Simulation summary

monoclinic KNa2SbSeS3 in No. 8 by DD-PBE0 => calculated smallest direct gap 3.751 eV